Calculated properties

r2SCAN gives a Cu4SiP11(111) slab (space group P-4, No. 81) an E_surf of 0.81 J m-2. r2SCAN predicts that a Lu8O11(010) slab (space group Cc, No. 9) has an E_surf of 1.79 J m-2. r²SCAN+rVV10 gives an Os3Ge3As4(321) slab (space group Im-3m, No. 229) an E_surf of 1.14 J m-2. r2SCAN gives the (110) facet of titanium diphosphide (TiP2) (space group I4/mcm, No. 140) an E_surf of 1.22 J m-2. PBEsol predicts that a Cu2SeS(100) slab (space group I-42d, No. 122) has an E_surf of 0.42 J m-2. r2SCAN gives a TiCu24Al7(100) slab (space group Fm-3m, No. 225) an E_surf of 1.68 J m-2. r²SCAN+rVV10 predicts that the (10-13) surface of GeSi (space group P-6m2) has an E_surf of 1.44 J m-2. r2SCAN predicts that a ScHfZr2N4(01-18) slab (space group R-3m, No. 166) has an E_surf of 1.58 J m-2. r²SCAN+rVV10 predicts that the (301) surface of KNaAgSbS4 (space group I-4) has an E_surf of 0.40 J m-2. r2SCAN predicts that an Al2CS(102) slab (space group I-42d, No. 122) has an E_surf of 1.66 J m-2. r²SCAN+rVV10 predicts that a PaOI3(001) slab (space group Pnma, No. 62) has an E_surf of 0.11 J m-2. r2SCAN predicts that the (20-1) surface of Li4Sr2CaSi2N6 (space group Cm) has an E_surf of 0.81 J m-2.